Computed values

We ran r2SCAN with HSE06 band edges on Mn at the Zr position in ZrO$_{2}$ (space group P4$_{2}$/nmc, No. 137) (growth conditions chosen to minimise the dopant's formation energy, chemical potentials of -2.88 eV (Mn) and -7.84 eV (Zr) referenced to the elements) (remark: not checked against measurements) and found that its formation energy with the Fermi level at midgap is 1.16 eV.
When interstitial Zn in WO3 (space group P21/c) (with the pure elements as reservoirs) is calculated with rev-vdW-DF2 with HSE06 band edges (remark: a lower state may be missing; not checked against measurements), the formation energy with the Fermi level at midgap is -2.88 eV and the defect charge state q (E$_{F}$ at midgap) is 2 e.
When Cl at the O position in cubic Y$_{2}$O$_{3}$ (Δμ$_{i}$ = 0 for all elements, relative to the elemental phases) is calculated with HSE06 (remark: a lower state may be missing; not checked against measurements), the formation energy with the Fermi level at midgap is 2.50 eV, the defect charge state q (E$_{F}$ at midgap) is 1 e, the formation energy at the VBM for charge state +1 is -0.32 eV, the formation energy at the VBM for charge state 0 is 4.55 eV and the formation energy at the VBM for charge state -1 is 10.04 eV.
When Mo at the B position in c-BAs (Δμ$_{i}$ = 0 for all elements, relative to the elemental phases) is calculated with HSE06 (remark: a hybrid suits this metal reservoir poorly; not checked against measurements), the formation energy with the Fermi level at midgap is 4.43 eV, the defect charge state q (E$_{F}$ at midgap) is 0.00 e, the formation energy at the VBM for charge state +1 is 3.83 eV, the formation energy at the VBM for charge state 0 is 4.43 eV and the formation energy at the VBM for charge state -1 is 5.72 eV.
When vanadium at the Si position in zinc blende SiC (Δμ$_{i}$ = 0 for all elements, relative to the elemental phases) is calculated with r2SCAN with HSE06 band edges (remark: not checked against measurements), the formation energy with the Fermi level at midgap is 1.63 eV and the defect charge state q (E$_{F}$ at midgap) is 1 e.
When C on Hf's site in HfZrO4 (space group P-1) (an ordered alloy, with the pure elements as reservoirs) is calculated with rev-vdW-DF2 with HSE06 band edges (remark: not checked against measurements), the formation energy with the Fermi level at midgap is 8.85 eV and the defect charge state q (E$_{F}$ at midgap) is 0.00 e.
When Ca at the Mg position in MgO (space group Fm$\bar{3}$m, No. 225) (Δμ$_{i}$ = 0 for all elements, relative to the elemental phases) is calculated with rev-vdW-DF2 with HSE06 band edges (remark: not checked against measurements), the formation energy with the Fermi level at midgap is 0.53 eV and the defect charge state q (E$_{F}$ at midgap) is 0.00 e.
When interstitial Li in cubic Sc2O3 (space group Ia-3) (with the pure elements as reservoirs) is calculated with r2SCAN with HSE06 band edges (remark: a lower state may be missing; not checked against measurements), the formation energy with the Fermi level at midgap is -0.73 eV and the defect charge state q (E$_{F}$ at midgap) is 1 e.
When O at an interstitial site in greenockite (CdS) (Δμ$_{i}$ = 0 for all elements, relative to the elemental phases) is calculated with rev-vdW-DF2 with HSE06 band edges (remark: a lower state may be missing; not checked against measurements), the formation energy with the Fermi level at midgap is 0.04 eV and the defect charge state q (E$_{F}$ at midgap) is 0.00 e.
We ran HSE06 on Si on Ti's site in rutile TiO2 (space group P42/mnm) (with the pure elements as reservoirs) (remark: a hybrid suits this metal reservoir poorly; not checked against measurements) and found that its formation energy with the Fermi level at midgap is 2.04 eV, its defect charge state q (E$_{F}$ at midgap) is 0.00 e, its formation energy at the VBM for charge state +2 is 0.77 eV and its formation energy at the VBM for charge state 0 is 2.04 eV.
When Si at the As position in zinc blende InAs (space group F$\bar{4}$3m, No. 216) (Δμ$_{i}$ = 0 for all elements, relative to the elemental phases) is calculated with HSE06 (remark: not checked against measurements), the formation energy with the Fermi level at midgap is 1.86 eV, the defect charge state q (E$_{F}$ at midgap) is -1 e, the formation energy at the VBM for charge state 0 is 1.89 eV and the formation energy at the VBM for charge state -1 is 2.08 eV.
We ran HSE06 on Al at the Mo position in 2H-MoSe$_{2}$ (space group P6$_{3}$/mmc, No. 194) (Δμ$_{i}$ = 0 for all elements, relative to the elemental phases) (remark: a hybrid suits this metal reservoir poorly; not checked against measurements) and found that its formation energy with the Fermi level at midgap is 2.52 eV, its defect charge state q (E$_{F}$ at midgap) is -1 e, its formation energy at the VBM for charge state 0 is 2.71 eV, its formation energy at the VBM for charge state -1 is 3.23 eV and its formation energy at the VBM for charge state -2 is 4.18 eV.
When Er at the Ge position in zinc blende GeSi (Δμ$_{i}$ = 0 for all elements, relative to the elemental phases) is calculated with rev-vdW-DF2 with HSE06 band edges (remark: the guest's 4f shell is frozen; not checked against measurements), the formation energy with the Fermi level at midgap is 1.83 eV and the defect charge state q (E$_{F}$ at midgap) is -1 e.
When Al at the C position in Si$_{2}$CN$_{4}$ (space group Aea2, No. 41) (Δμ$_{i}$ = 0 for all elements, relative to the elemental phases) is calculated with rev-vdW-DF2 with HSE06 band edges (remark: not converged with the cell's size; not checked against measurements), the formation energy with the Fermi level at midgap is 1.62 eV and the defect charge state q (E$_{F}$ at midgap) is -1 e.
When Li at the Ga position in alpha-GaN (Δμ$_{i}$ = 0 for all elements, relative to the elemental phases) is calculated with r2SCAN with HSE06 band edges (remark: not checked against measurements), the formation energy with the Fermi level at midgap is 2.90 eV and the defect charge state q (E$_{F}$ at midgap) is -2 e.
We ran HSE06 on Zr on Y's site in YAl3N4 (space group Cm) (an ordered alloy, with the pure elements as reservoirs) (remark: a lower state may be missing; a hybrid suits this metal reservoir poorly; not checked against measurements) and found that its formation energy with the Fermi level at midgap is -1.30 eV, its defect charge state q (E$_{F}$ at midgap) is 1 e and its formation energy at the VBM for charge state +1 is -3.17 eV.
When Li at the W position in 2H-WS$_{2}$ (Δμ$_{i}$ = 0 for all elements, relative to the elemental phases) is calculated with rev-vdW-DF2 with HSE06 band edges (remark: not checked against measurements), the formation energy with the Fermi level at midgap is 3.46 eV and the defect charge state q (E$_{F}$ at midgap) is -1 e.
When O at an interstitial site in zinc blende ZnSe (space group F$\bar{4}$3m, No. 216) (Δμ$_{i}$ = 0 for all elements, relative to the elemental phases) is calculated with HSE06 (remark: a lower state may be missing; not checked against measurements), the formation energy with the Fermi level at midgap is 0.51 eV, the defect charge state q (E$_{F}$ at midgap) is 0.00 e, the formation energy at the VBM for charge state 0 is 0.51 eV and the formation energy at the VBM for charge state -2 is 3.84 eV.
When Cd on Ge's site in diamond-cubic Ge (space group Fd-3m) (with the pure elements as reservoirs) is calculated with HSE06 (remark: an unsure finite-size correction; not checked against measurements), the formation energy with the Fermi level at midgap is 1.68 eV, the defect charge state q (E$_{F}$ at midgap) is -1 e, the formation energy at the VBM for charge state 0 is 1.81 eV, the formation energy at the VBM for charge state -1 is 2.06 eV and the formation energy at the VBM for charge state -2 is 2.52 eV.
We ran rev-vdW-DF2 with HSE06 band edges on Bi at the As position in zinc blende GaAs (Δμ$_{i}$ = 0 for all elements, relative to the elemental phases) (remark: not checked against measurements) and found that its formation energy with the Fermi level at midgap is 1.37 eV and its defect charge state q (E$_{F}$ at midgap) is 0.00 e.
We ran rev-vdW-DF2 with HSE06 band edges on B on S's site in 3R-MoS2 (space group R3m) (on the 3a site with 3 Mo neighbours at a mean 2.40 Å, with the pure elements as reservoirs) (remark: not checked against measurements) and found that its formation energy with the Fermi level at midgap is 3.42 eV and its defect charge state q (E$_{F}$ at midgap) is -1 e.
We ran HSE06 on Be at the Al position in 2H-AlN (Δμ$_{i}$ = 0 for all elements, relative to the elemental phases) (remark: not checked against measurements) and found that its formation energy with the Fermi level at midgap is 1.73 eV, its defect charge state q (E$_{F}$ at midgap) is -1 e, its formation energy at the VBM for charge state 0 is 3.53 eV and its formation energy at the VBM for charge state -1 is 4.53 eV.
When O at an interstitial site in In$_{3}$AlAs$_{4}$ (space group P$\bar{4}$3m, No. 215) (atomically ordered alloy, each species in equilibrium with its pure elemental phase) is calculated with HSE06 (remark: a lower state may be missing; not checked against measurements), the formation energy with the Fermi level at midgap is -1.65 eV, the defect charge state q (E$_{F}$ at midgap) is 0.00 e and the formation energy at the VBM for charge state 0 is -1.65 eV.
When B on Hf's site in HfO2 (space group Pca21) (with the pure elements as reservoirs) is calculated with HSE06 (remark: a hybrid suits this metal reservoir poorly; not checked against measurements), the formation energy with the Fermi level at midgap is 5.40 eV, the defect charge state q (E$_{F}$ at midgap) is -1 e, the formation energy at the VBM for charge state +3 is 4.40 eV, the formation energy at the VBM for charge state +2 is 5.11 eV, the formation energy at the VBM for charge state +1 is 5.87 eV and the formation energy at the VBM for charge state -1 is 8.44 eV.